Calculated properties

crystal, system, method, remark, s-orbital spin population in the atom's PAW sphere [electrons]
low-density amorphous InGaZnO4 (5.24 g/cm³), "H atom (neighbours Ga at 1.57 Å (which has 3 O); nearest O at 2.75 and 2.81 Å) at an O vacancy holding one H (charge 0; as H on metal; the missing O was bonded to 2 Ga and 2 Zn; nearest metals Ga at 1.7 Å, Zn at 2.5 Å, Ga at 2.9 Å, In at 3.3 Å and Zn at 3.5 Å)", r2SCAN, a learned potential made the glass; this form is never the stable one in HSE06, 0.004